Ge2TeS2Se in Cm was studied in optB88-vdW (remark: doubtful: it includes the strain energy of another functional's geometry), where its ΔE_mix vs. Cm Ge₂S₃Se and Cm Ge₂Te₃Se equals 17.42 meV per atom.